Computed values

Task: estimate the DFT-PBEsol result for TaWB2 (#166).
Answer: ΔEf -0.4 eV atom⁻¹

Task: estimate the DFT (LDA) result for Sr2HfFeO6 (#225).
Answer: ΔEf -3.1 eV atom⁻¹

Q: What does SevenNet-l3i5 (machine-learned potential) give for HfZrO4 (#7)?
A: The ΔEf is -3.4 eV atom⁻¹.

Q: What does PET-OMat-S (machine-learned potential) give for CoCuSnBi (#156)?
A: The ΔEf is 0.1 eV atom⁻¹.

Q: What does PET-MAD-S 1.6 (machine-learned potential) give for ScInGaN3 (#156)?
A: The ΔEf is -0.8 eV atom⁻¹.

Q: What does MACE-MPA-0 (machine-learned potential) give for CdSiSb2 (P4/mmm)?
A: The ΔEf is 0.3 eV atom⁻¹.

Task: estimate the DFT-PBEsol result for SnGe2Se2Te (#164).
Answer: ΔEf -0.2 eV atom⁻¹

Task: estimate the PET-OMat-S (machine-learned potential) result for NbSn2Te6 (#12).
Answer: ΔEf -0.2 eV atom⁻¹

Task: estimate the PBE+D3(BJ) result for In2GaAlSe6 (P-6m2).
Answer: ΔEf -0.5 eV atom⁻¹

Task: estimate the DFT-PBEsol result for BaPbTiSnO6 (#82).
Answer: ΔEf -2.4 eV atom⁻¹

Q: What does SevenNet-l3i5 (machine-learned potential) give for Ru2Co2Ni (#160)?
A: The ΔEf is 0.1 eV atom⁻¹.

Task: estimate the DFT-PBE result for WSnSe4 (#187) (remark: doubtful: it includes the strain energy of another functional's geometry).
Answer: ΔEf -0.2 eV atom⁻¹

Q: What does DFT-PBE give for PbSnPCl (#160) (remark: doubtful: it includes the strain energy of another functional's geometry)?
A: The ΔEf is -0.4 eV atom⁻¹.

Q: What does MACE-MPA-0 (machine-learned potential) give for NbZrVN3 (#42)?
A: The ΔEf is -1.2 eV atom⁻¹.

Q: What does PET-OMat-S (machine-learned potential) give for CdZn3S4 (#156)?
A: The ΔEf is -0.8 eV atom⁻¹.

Task: estimate the RPBE result for PbBi2SnO6 (#146) (remark: doubtful: it includes the strain energy of another functional's geometry).
Answer: ΔEf -1.1 eV atom⁻¹

Q: What does DFT-PBEsol give for WSiC2 (I-42d)?
A: The ΔEf is 0.4 eV atom⁻¹.

Q: What does SevenNet-l3i5 (machine-learned potential) give for Li2TaNbSe6 (#148)?
A: The ΔEf is -0.8 eV atom⁻¹.

Q: What does SevenNet-l3i5 (machine-learned potential) give for Ta2WNbP4 (#156)?
A: The ΔEf is -0.9 eV atom⁻¹.

Q: What does DFT-r2SCAN give for Pd3Pt2NiSi3 (#6)?
A: The ΔEf is -0.7 eV atom⁻¹.

Q: What does PBE+D3(BJ) give for SnPtSSe3 (Pm)?
A: The ΔEf is -0.4 eV atom⁻¹.

Task: estimate the PET-OMAD-S (machine-learned potential) result for SnSi5Ge6 (#5).
Answer: ΔEf 0.0 eV atom⁻¹

Q: What does DFT-PBE give for tetragonal La2CoO4 (#139)?
A: The ΔEf is -2.6 eV atom⁻¹.

Task: estimate the DFT (LDA) result for Mo4SeTe7 (#156).
Answer: ΔEf -0.3 eV atom⁻¹